Formula, Symmetry, Case, Functional, Computed energy gap [eV]
tetragonal Ga₂Rh₂Sr, I4/mmm, -, DFT-PBEsol, 0.0
AgIn, P6/mmm, "(10-10) surface, 18.1 Å film", DFT-r2SCAN, 0.0
rhombohedral Ir₃S₈, R3̄, -, DFT-PBEsol, 0.0
orthorhombic PbSnCd₂Ag₄Te₈, Amm2, -, DFT-HSE06, 0.0
(001)-oriented cubic Al₁₂Co surface, Im3̄, slab thickness = 11.1 Å, DFT-PBEsol, 0.0
monoclinic Sb₂AsS₂, C2/m, -, HISS+SOC, 0.8
(100)-oriented orthorhombic ordered AlP₀.₂As₀.₂Sb₀.₆ surface, Imm2, slab thickness = 8.4 Å, sX-LDA, 1.0
tetragonal Cd₂SePo, I4̄2d, -, WC, 0.0